Q: What does HSE12 give for the (110) surface of MnNi2Al3 (space group P4/mmm) (4.0 Å film)?
A: The work function Φ is 4.69 eV.

Task: estimate the BLYP result for the In2AlN3 (10-10) surface (space group P-3m1) (film thickness 13.6 Å).
Answer: work function Φ 4.74 eV

Task: estimate the AM05 result for the RuPtAl4 (11-20) surface (space group R-3m) (film thickness 6.2 Å).
Answer: work function Φ 4.11 eV

Task: estimate the r2SCAN meta-GGA result for a (001)-oriented film of Ta2W3 (~8 Å slab cut parallel to the {100} planes of the cubic parent structure).
Answer: work function Φ 4.09 eV

Task: estimate the HSE06 hybrid DFT result for the (10-10) surface of Y4Ag2ZnAl (space group R-3m) (5.8 Å film).
Answer: work function Φ 3.39 eV

Task: estimate the HSEsol+SOC result for the CoNi2Sn4 (001) surface (space group C2/m) (film thickness 10.0 Å).
Answer: work function Φ 4.21 eV

Task: estimate the HSE06 hybrid DFT result for the γ-CuTi-type TiAg (101) surface (film thickness 8.1 Å).
Answer: work function Φ 4.09 eV

Task: estimate the r2SCAN meta-GGA result for the (100) surface of ScAu3 (space group Pmmn) (4.8 Å film).
Answer: work function Φ 4.46 eV

Q: What does WC give for the (100) surface of Ni4Au2Sn7 (space group C2/m) (13.2 Å film)?
A: The work function Φ is 4.39 eV.

Task: estimate the WC result for the NaTlO2 (001) surface (space group I4_1/amd) (film thickness 9.4 Å).
Answer: work function Φ 5.22 eV

Q: What does MS-PBEl give for the TaWN (10-10) surface (space group P31m) (film thickness 18.0 Å)?
A: The work function Φ is 4.10 eV.

Task: estimate the HSEsol result for the TiVC2 (11-20) surface (space group P6_3/mmc) (film thickness 4.5 Å).
Answer: work function Φ 3.93 eV